According to hybrid DFT (HSE06), TcTa3ThY11O28 in P1, no. 1 has a calculated VBM–CBM gap of 3.67 eV. At the DFT (r2SCAN) level, Al4SiAs2Te in I-4, no. 82 shows a calculated VBM–CBM gap of 1.10 eV. According to r2SCAN+rVV10, NiBi4 in P4/nbm has a calculated VBM–CBM gap of 0.00 eV. At the hybrid DFT (HSE06) level, TiCd30Se32 in P-43m, no. 215 shows a calculated VBM–CBM gap of 1.63 eV. According to DFT (r2SCAN), ordered Fe3Sb1.5As0.5 in P63/m, no. 176 has a calculated VBM–CBM gap of 0.00 eV. According to hybrid DFT (HSE06), LiSbO3 in Pnna, no. 52 has a calculated VBM–CBM gap of 4.28 eV. According to hybrid DFT (HSE06), Zn3O2H2S2 in Fdd2, no. 43 has a calculated VBM–CBM gap of 2.84 eV. At the hybrid DFT (HSE06) level, B4As4S7 in P-1, no. 2 shows a calculated VBM–CBM gap of 2.91 eV. At the GW (G0W0 from r2SCAN) level, Al6Ag2AsP3S4 in Pm, no. 6 (start: r²SCAN) shows a calculated VBM–CBM gap of 3.28 eV. At the hybrid DFT (HSE06) level, WLi2O4 in I-4, no. 82 shows a calculated VBM–CBM gap of 6.53 eV. Experimentally, WLi2O4 (R-3) has an optical gap of 4.1 eV (direct allowed Tauc fit, UV-Vis Kubelka-Munk Tauc plot). At the GW (G0W0 from r2SCAN) level, ordered Mg0.9375Zn0.0625O in Im-3m, no. 229 shows a calculated VBM–CBM gap of 7.62 eV. According to hybrid DFT (HSE06), Be4MgSe2S3 in P3m1, no. 156 has a calculated VBM–CBM gap of 3.36 eV. At the HSE06+D3 level, Al2GeS4 in P31m, no. 157 shows a calculated VBM–CBM gap of 1.83 eV. At the hybrid DFT (HSE06) level, ZnCuNaSiS4 in I-4, no. 82 shows a calculated VBM–CBM gap of 3.11 eV. At the hybrid DFT (HSE06) level, Cu3Al5As2Se6 in I213 shows a calculated VBM–CBM gap of 2.38 eV. At the hybrid DFT (HSE06) level, BiPtSb in P213, no. 198 shows a calculated VBM–CBM gap of 0.00 eV. At the hybrid DFT (HSE06) level, Cs9Rb10InN60 in P1, no. 1 shows a calculated VBM–CBM gap of 4.55 eV. According to vdW-DF-cx, TiAsTe4 in Cm, no. 8 has a calculated VBM–CBM gap of 0.00 eV. According to hybrid DFT (HSE06), HfMgRb2S4 in P2/c, no. 13 has a calculated VBM–CBM gap of 3.03 eV. According to r2SCAN+rVV10, Ag2In2GeSe6 in Cc has a calculated VBM–CBM gap of 0.77 eV. In experiments on it, the optical gap is 1.59 eV (single crystal, 200 K). According to HSEsol, Ba16CuAl6TaSb8S40 in Cm has a calculated VBM–CBM gap of 1.73 eV. According to DFT (r2SCAN), Ti10O13 in C2/m, no. 12 has a calculated VBM–CBM gap of 0.00 eV. At the HSEsol level, CdAs2 in I4122 shows a calculated VBM–CBM gap of 0.93 eV. In the lab, CdAs2 (I4122) shows a band gap of 1.0 eV (298 K). At the hybrid DFT (HSE06) level, K9Sb3H5Br in P1 shows a calculated VBM–CBM gap of 2.63 eV.